K2Ca2Si2O7 (P63/mmc) by DFT (r2SCAN) -> D_calc 2.72 g/cc, energy relative to competing phases 72 meV atom⁻¹, cohesion energy 5.59 eV/atom
AuLi₃O₃ (P4₂/mnm) by r²SCAN+rVV10 -> D_calc 6.05 g/cc, energy relative to competing phases -21 meV atom⁻¹, cohesion energy 3.98 eV/atom; vs measured: density 5.93 g/cm³ (powder, from unit cell)
germanium diarsenide (Pbam) by r²SCAN+rVV10 -> D_calc 5.13 g/cc, energy relative to competing phases -22 meV atom⁻¹, cohesion energy 3.45 eV/atom
Cu₇Ga₃Li₂ (I4/mmm) by DFT (r2SCAN) -> D_calc 7.55 g/cc, energy relative to competing phases 10 meV atom⁻¹, cohesion energy 3.40 eV/atom, density of states at the Fermi level 0.26 per eV per atom
AgBiP2Se6 (R-3) by r²SCAN+rVV10 -> D_calc 5.52 g/cc, energy relative to competing phases -17 meV atom⁻¹, cohesion energy 3.14 eV/atom
CaV2O(PO4)2 (Pnma) by r²SCAN+U -> D_calc 3.44 g/cc, energy relative to competing phases -19 meV atom⁻¹
Zn9Mn3(PO4)8 (P-1) by r²SCAN+U -> D_calc 3.85 g/cc, energy relative to competing phases 1 meV atom⁻¹
FeSb₂Sc₆ (P6̄2m) by DFT (r2SCAN) -> D_calc 4.73 g/cc, energy relative to competing phases 19 meV atom⁻¹, cohesion energy 4.38 eV/atom, density of states at the Fermi level 0.65 per eV per atom
Bi4O7 (P-1) by DFT (r2SCAN) -> D_calc 9.14 g/cc, energy relative to competing phases -14 meV atom⁻¹, cohesion energy 3.80 eV/atom
FeMgP (P4/nmm) by DFT (r2SCAN) -> D_calc 4.19 g/cc, energy relative to competing phases 46 meV atom⁻¹, cohesion energy 3.79 eV/atom, density of states at the Fermi level 0.03 per eV per atom
C₃Ho₂W₂ (C2/m) by DFT (r2SCAN) -> D_calc 11.98 g/cc, energy relative to competing phases -31 meV atom⁻¹, density of states at the Fermi level 0.21 per eV per atom
Fe₆Ge₄Zr (R3̄m) by DFT (r2SCAN) -> D_calc 7.92 g/cc, energy relative to competing phases 4 meV atom⁻¹, cohesion energy 4.69 eV/atom, density of states at the Fermi level 0.35 per eV per atom
LuN₂Nb (P6₃/mmc) by rev-vdW-DF2 -> D_calc 10.56 g/cc, energy relative to competing phases -53 meV atom⁻¹
LiIr (P-6m2) by DFT (r2SCAN) -> D_calc 12.44 g/cc, energy relative to competing phases 25 meV atom⁻¹, density of states at the Fermi level 0.543 per eV per atom
Ca3Bi4 (Cmcm) by DFT (r2SCAN) -> D_calc 6.98 g/cc, energy relative to competing phases 54 meV atom⁻¹, cohesion energy 2.95 eV/atom, density of states at the Fermi level 0.38 per eV per atom
As₃In₅Se₃ (Pmm2) by r²SCAN+rVV10 -> D_calc 5.39 g/cc, energy relative to competing phases 15 meV atom⁻¹, cohesion energy 3.26 eV/atom
stibnite antimony(III) sulfide by r²SCAN+rVV10 -> D_calc 4.57 g/cc, energy relative to competing phases -68 meV atom⁻¹, cohesion energy 3.28 eV/atom; vs measured: density 4.6276 g/cm³ (stibnite, 298 K, X-ray diffraction), cohesive energy 3.12 eV per atom (heats of formation)
K₂Mg₃P₄Si (C222) by DFT (r2SCAN) -> D_calc 2.08 g/cc, energy relative to competing phases 28 meV atom⁻¹, cohesion energy 3.20 eV/atom
Ag₃Li₁₃ (Amm2) by DFT (r2SCAN) -> D_calc 2.41 g/cc, energy relative to competing phases 14 meV atom⁻¹, cohesion energy 1.89 eV/atom, density of states at the Fermi level 0.39 per eV per atom
GaN₄Nb₃ (Pm3̄m) by DFT (r2SCAN) -> D_calc 7.82 g/cc, energy relative to competing phases 445 meV atom⁻¹, cohesion energy 5.88 eV/atom, density of states at the Fermi level 0.51 per eV per atom
Sn5Te6 (C2/m) by r²SCAN+rVV10 -> D_calc 6.38 g/cc, energy relative to competing phases 16 meV atom⁻¹, cohesion energy 3.19 eV/atom, density of states at the Fermi level 0.45 per eV per atom
C15 NaPt₂ (Fd3̄m) by DFT (r2SCAN) -> D_calc 12.98 g/cc, energy relative to competing phases -195 meV atom⁻¹, cohesion energy 4.58 eV/atom, density of states at the Fermi level 0.35 per eV per atom
CuScTe₃Zn (C2/m) by DFT (r2SCAN) -> D_calc 5.77 g/cc, energy relative to competing phases 24 meV atom⁻¹, cohesion energy 3.49 eV/atom
distrontium stannate (P4₂/ncm) by DFT (r2SCAN) -> D_calc 5.71 g/cc, energy relative to competing phases -11 meV atom⁻¹, cohesion energy 5.24 eV/atom
Mo₂Ti₂V (I4/mmm) by r²SCAN+rVV10 -> D_calc 7.28 g/cc, energy relative to competing phases 75 meV atom⁻¹, cohesion energy 5.38 eV/atom, density of states at the Fermi level 1.19 per eV per atom
CoIn₈Sc₂ (P4/mmm) by DFT (r2SCAN) -> D_calc 7.48 g/cc, energy relative to competing phases 0 meV atom⁻¹, cohesion energy 3.20 eV/atom, density of states at the Fermi level 0.39 per eV per atom
SrCa2Ir (Pnma) by DFT (r2SCAN) -> D_calc 4.92 g/cc, energy relative to competing phases 35 meV atom⁻¹, cohesion energy 3.53 eV/atom, density of states at the Fermi level 0.55 per eV per atom
RbCaIBr2 (P4mm) by r²SCAN+rVV10 -> D_calc 3.48 g/cc, energy relative to competing phases 46 meV atom⁻¹, cohesion energy 3.53 eV/atom
K2MgGeTe4 (I-42m) by r²SCAN+rVV10 -> D_calc 4.37 g/cc, energy relative to competing phases -28 meV atom⁻¹, cohesion energy 3.07 eV/atom
L12 yttrium trialuminide (Pm3̄m) by DFT (r2SCAN) -> D_calc 3.70 g/cc, energy relative to competing phases 31 meV atom⁻¹, cohesion energy 4.17 eV/atom, density of states at the Fermi level 0.27 per eV per atom; vs measured: YAl3 (phase not stated): density 3.613 g/cm³ (X-ray density)
potassium metaplumbate (P6₃/mcm) by DFT (r2SCAN) -> D_calc 5.70 g/cc, energy relative to competing phases -60 meV atom⁻¹, cohesion energy 3.58 eV/atom
O₁₂SnV₆ (R3̄) by DFT (r2SCAN) -> D_calc 5.39 g/cc, energy relative to competing phases 68 meV atom⁻¹, cohesion energy 5.90 eV/atom, density of states at the Fermi level 0.33 per eV per atom